Calculated properties

AuCu2Al3 [P4/mmm]
functional: OFR2
density of states within about 0.2 eV of the Fermi level: 0.240 states/eV per atom

Sc2YB2N5 [R3m], at 1.5 GPa
functional: LDA
density of states within about 0.2 eV of the Fermi level: 0.457 states/eV per atom